Computed values

We ran r2SCAN ΔSCF on a defect pair of the F interstitial and Mg on the Ga site in alpha-GaN (charge 0, atom: N with 1 F at 1.51 Å and 3 Ga at 1.96 to 2.01 Å, 1.5 Å from the defect) (remark: such values missed their lab check) and found that its initial-state component of the nitrogen 1s XPS chemical shift, referenced to the defect-free host is 2.27 eV.